First-principles data

Q: What does optB88-vdW//rev-vdW-DF2 give for O atom transfer from adsorbed cyclo[C(CH₂CH₃)(O)CHCHCHCH] to the Mo(110) surface to leave adsorbed EtCp (remark: the same calculation in rev-vdW-DF2 missed its lab check)?
A: The activation energy from the adsorbed reactant is 0.22 eV.

Task: estimate the harmonic transition-state theory on RPBE//rev-vdW-DF2 result for bromine transfer from adsorbed TaBr₄ to the N-terminated ε-TaN(101̄1) surface to form adsorbed TaBr₃.
Answer: log10 k_fwd (s⁻¹) at 200 °C 9.0, log10 k_fwd (s⁻¹) at 300 °C 9.6, log10 k_fwd (s⁻¹) at 400 °C 10.0 and log10 of the reverse rate constant in s⁻¹ at 300 °C, per site at unit coverages 3.9

Q: What does DFT-r2SCAN give for the coherent twin on (111) whose composition plane is a cation layer in MgO (space group Fm3̄m) (remark: not checked against measurements)?
A: The fault energy per unit area is 1118 mJ/m².

Q: What does HSE06 on r2SCAN geometries give for an In atom (bonded to 6 O at 2.10 to 2.39 Å) in amorphous In-Ga-Zn oxide (In:Ga:Zn = 3:1:2) (defect-free, quenched sample 6) (remark: such values missed their lab check, which had only other elements; a learned potential made the glass)?
A: The ¹¹⁵In NQCC (C_Q) is 218 MHz.

Q: What does optB88-vdW//rev-vdW-DF2 give for H transfer from adsorbed CH₃NH to the Si/Ti-terminated C54-TiSi₂(131) surface (unit cell with a < b < c) to give CH₂NH* and H* (remark: not checked against measurements)?
A: The energy of reaction with all species adsorbed separately is 0.20 eV.

Task: estimate the B2GP-PLYP-D3(BJ)//ωB97X-D3(BJ) result for the gas-phase DEA reaction GeF₃I + e⁻ → GeF₃⁻ + I (remark: not checked against measurements).
Answer: reaction threshold energy from thermochemistry at 0 K -0.97 eV

Task: estimate the ωB97M-V//ωB97X-D3(BJ) result for the gas-phase ligand-exchange reaction SiCl(CH₃)₃ + BH₃ → SiH(CH₃)₃ + BH₂Cl.
Answer: transmission coefficient κ (Eckart tunneling, highest TS, 100 °C) 1, transmission coefficient κ (Eckart tunneling, highest TS, 200 °C) 1, transmission coefficient κ (Eckart tunneling, highest TS, 300 °C) 1 and transmission coefficient κ (Eckart tunneling, highest TS, 400 °C) 1

Task: estimate the r2SCAN+rVV10 result for MeNH2 adsorbed on Ir(111), with a quarter layer of O in fcc hollows (2×2) (coverage 0.98 per nm², intact).
Answer: adsorption-induced deformation energy of the surface 0.11 eV, adsorbate preparation energy 0.03 eV, interaction energy between the deformed adsorbate and the deformed surface -2.06 eV and nonlocal correlation contribution to the adsorption energy (dispersion) -0.33 eV

Task: estimate the DD-PBE0 result for O interstitial in amorphous InGaZnO₄ (at a site where it rests at charge 0 as a peroxide ion, with O bonded to Ga at 1.85 Å, In at 2.28 Å, In at 2.29 Å, and O bonded to Zn at 1.96 Å, In at 2.22 Å, Fermi level at the conduction band minimum, against ½O2) (remark: a learned potential made the glass; not checked against measurements, and a related check on crystals missed; a single hole may be bound too weakly; one site in one model).
Answer: formation energy at charge -1 0.29 eV

Task: estimate the DFT-r2SCAN result for Y₃Tl₅ (space group Cmcm) (r2SCAN structure, axes b < a < c).
Answer: average Fermi velocity 5.02 ×10⁵ m/s

Task: estimate the r2SCAN+rVV10 result for a free-standing (101) slab of polar orthorhombic (Pca21) Hf₀.₅Zr₀.₅O₂ with 8 cation layers (polar axis c, Hf and Zr in alternate planes, with 1 H2O taken up on each face and 1 × (H⁺ taken off on the positive face and H⁺ added on the negative face) per 37 Å² cell) (remark: the same calculation in HSE06 missed its lab check; sensitive to the arrangement of H; the k-mesh can miss a band edge).
Answer: ionisation potential from the bulk valence band maximum at the positively polarised face 6.29 eV and ionisation energy from the bulk band edge (polarisation's negative face) 6.58 eV

Q: What does DFT-PBEsol give for the polar orthorhombic Pca21 phase of ZrO₂ in which yttrium replaces 6.25% of the cations, filling consecutive cation planes normal to c one at a time, and 1.56% of the oxygen atoms are removed for charge balance (stress-free, Zr30Y2O63 cell, uniform polarization reversal with oxygen crossing the cation planes, through Pbcm) (remark: not checked against measurements)?
A: The activation barrier for ferroelectric switching is 144.8 meV per formula unit, the energy offset of the reversed-polarization state from the starting state, without dopant migration is -0.1 meV per formula unit and the spontaneous polarization Ps (half the switched charge along c) is 70.8 μC/cm².